Formula; Symmetry; Case; Theory; Surface energy [J/m2]
TiNb; Cmmm; (100) surface, 9.8 Å film; SevenNet-0 (machine-learned potential); 2.19